Calculated properties

When NaLi₂LaP₂ (P3̄m1) is calculated with BLYP, the theoretical band gap is 0.8 eV.

When brookite titanium dioxide (shear strain of +2.25% between the [001] and [010] directions) is calculated with LDA, the theoretical band gap is 2.2 eV. In the lab, unstrained TiO2 (brookite, Pbca) shows a band gap of 3.0 eV.

When IrO₂ (iridium oxide) (Pa3̄) (+3% (001) biaxial strain) is calculated with GGA-PBEsol, the theoretical band gap is 0.0 eV. Measurements on unstrained IrO2 (rutile, P42/mnm) find a band gap of 0 eV (metallic, no gap).

We ran GGA-PBEsol on Nb₂AuC (P6₃/mmc) and found that its theoretical band gap is 0.0 eV.

When C₂H₄FNS (P1̄) (under 2 GPa) is calculated with CAM-B3LYP, the theoretical band gap is 7.0 eV.

We ran DD-RSH-CAM on Cl (chlorine) (Cmce) and found that its theoretical band gap is 5.3 eV.

When K₂IrF₆ (potassium hexafluoroiridate(IV)) (P3̄m1) is calculated with vdW-DF-cx, the theoretical band gap is 0.0 eV.

When MgPt2Ni (P4/mmm) (no spin) is calculated with HSEsol, the theoretical band gap is 0.0 eV.